[PBEsol] Re2YSiC in Cmcm, shear strain of +1.2% between the [010] and [001] directions: density of electronic states g(E) within roughly 0.2 eV on either side of the Fermi level = 0.423 states/eV per atom, E(ε) − E(0) = 0.597 meV/atom, τ = 1.015 GPa
[PBE] potassium bismuthate in R-3c (remark: doubtful: the smearing may have much effect on the result; without LO-TO splitting): top zone-centre optical mode = 569 cm-1
[PET-OMat-S+D3(BJ) (machine-learned potential)] wurtzite GaAs in P63mc, +2.4% biaxial strain in the (0001) plane: lowest optical-branch frequency at the BZ center (negative for an imaginary mode) = 50.10 cm-1
[PET-OMAD-S (machine-learned potential)] ordered Mg0.5Cd0.5WO3 in Pmn21: volume = 10.8 Å^3/atom